[r²SCAN on r²SCAN+rVV10 geometries] amorphous SiO2 with 4.1 F atoms/nm², N atom (bonded to 2 C, and to Si of the surface) of intact adsorbed pyridine, coverage 0.69 per nm² (remark: one small patch, and a learned potential made the glass; the surface is metastable, as it has a lower form): Bader charge on N in the ground state = -1.39 e, Bader atomic charge q(N) in the core-hole final state, hole charge counted = -1.23 e, number of electrons gained by the adsorbate on core-hole formation from Bader analysis, which overestimates the charge transfer = 0.12
[DFT-r2SCAN] sinoite (Si2N2O), defect pair of substitutional F on the O site and substitutional B on the Si site, charge 0: net atomic charge from Bader analysis for one N atom 1.9 Å from the center of the defect = -2.26 e, mean Bader charge on 2 N atoms at 2.0 Å from the defect centre = -2.26 e, net atomic charge from Bader analysis for one Si atom 2.7 Å from the center of the defect = 3.13 e, net atomic charge from Bader analysis for one Si atom 2.9 Å from the center of the defect = 3.13 e, mean Bader charge on 2 Si atoms at 3.1 Å from the defect centre = 3.12 e, net atomic charge from Bader analysis for one Si atom 3.2 Å from the center of the defect = 3.12 e
[r²SCAN on r²SCAN+rVV10 geometries] clean Ru(0001), N atom (in C6H18HfN3; bonded to 2 C and Hf) of the adsorbed product of the step Hf(NMe2)4 → Hf(NMe2)3* + NMe2*, coverage 0.99 per nm² (remark: the product may have lower forms): Bader charge on N in the ground state = -1.31 e
[DFT-r2SCAN] beta-Si3N4, defect pair of H in an interstitial position and substitutional Ti on the Si site, charge -1, atom: N with 2 Si at 1.65 to 1.69 Å and 1 Ti at 1.91 Å, 1.9 Å from the defect: ground-state Bader charge of N = -2.08 e, Δq_Bader(N) relative to the pristine bulk = 0.23 e
[DFT-r2SCAN] alpha-GaN, defect pair of a N interstitial and substitutional P on the N site, charge -1: net atomic charge from Bader analysis for one N atom 4.7 Å from the center of the defect = -1.60 e
[r²SCAN on r²SCAN+rVV10 geometries] clean W(110), N atom (in C8H24N4Ta; bonded to 2 C and Ta) of reacted Ta(NMe2)5 (split into C8H24N4Ta (on W) and C2H6N (on W)), coverage 0.88 per nm² (remark: other products may be lower): Bader charge on N in the ground state = -1.27 e
[r²SCAN on r²SCAN+rVV10 geometries] clean α-Al2O3(0001), N atom (bonded to 3 C, and to Al of the surface) of intact adsorbed NMe3, coverage 0.73 per nm²: Bader charge on N in the ground state = -1.28 e, Bader atomic charge q(N) in the core-hole final state, hole charge counted = -1.22 e, number of electrons gained by the adsorbate on core-hole formation from Bader analysis, which overestimates the charge transfer = 0.10
[r²SCAN on r²SCAN+rVV10 geometries] hydrogen-passivated Si(100)-2×1 surface with a single H on every dimer atom, N atom (in FN; bonded to F, and to 2 Si of the surface) of reacted NF3 (split into FN (on Si) and 2 × F (on Si)), coverage 0.85 per nm² (remark: other products may be lower; less sure, as electrons probably drifted into a level that the hole pulls down): Bader atomic charge q(N) in the core-hole final state, hole charge counted = -1.01 e, number of electrons gained by the adsorbate on core-hole formation from Bader analysis, which overestimates the charge transfer = 0.55
[r²SCAN on r²SCAN+rVV10 geometries] clean Rh(111), N atom (bonded to 2 C and Ta, and to Rh of the surface; one of 3 alike) of intact adsorbed Ta(NMe2)5, coverage 1.01 per nm² (remark: at best metastable, as a reacted form is lower): Bader charge on N in the ground state = -1.13 e, Bader atomic charge q(N) in the core-hole final state, hole charge counted = -1.15 e, number of electrons gained by the adsorbate on core-hole formation from Bader analysis, which overestimates the charge transfer = 0.73, difference between the highest and lowest initial-state N 1s shifts of like atoms = 0.31 eV
[r²SCAN on r²SCAN+rVV10 geometries] bare AlN(10-10) surface, surface N atom (bonded to H and 3 Al; level with the adsorbate-free surface's top heavy atom) beside reacted H2S (split into SH (on Al) and H (on N)), coverage 1.08 per nm² (remark: other products may be lower): Bader charge on N in the ground state = -2.02 e, Bader atomic charge q(N) in the core-hole final state, hole charge counted = -1.59 e
[r²SCAN on r²SCAN+rVV10 geometries] am-HfO2 with a surface OH concentration of 6.7 per nm², N atom (bonded to 2 C and Zr, and to Hf of the surface) of intact adsorbed ZrCp(NMe2)3, coverage 0.84 per nm² (remark: one small patch, and a learned potential made the glass; a bond of the surface opens): Bader charge on N in the ground state = -1.27 e, Bader atomic charge q(N) in the core-hole final state, hole charge counted = -1.20 e, number of electrons gained by the adsorbate on core-hole formation from Bader analysis, which overestimates the charge transfer = 0.16
[r²SCAN on r²SCAN+rVV10 geometries] bare TiN(100), surface N atom (bonded to 5 Ti, and to C of the adsorbate; 0.4 Å above the adsorbate-free surface's top heavy atom) beside intact adsorbed tBuCOOH, coverage 0.86 per nm² (remark: at best metastable, as a reacted form is lower): Bader charge on N in the ground state = -1.56 e, Bader atomic charge q(N) in the core-hole final state, hole charge counted = -1.34 e
[r²SCAN on r²SCAN+rVV10 geometries] bare NiAl(110) surface, N atom (bonded to H and 2 C, and to Al of the surface) of intact adsorbed HNMe2, coverage 1.08 per nm²: Bader charge on N in the ground state = -1.31 e, Bader atomic charge q(N) in the core-hole final state, hole charge counted = -1.29 e, number of electrons gained by the adsorbate on core-hole formation from Bader analysis, which overestimates the charge transfer = 0.34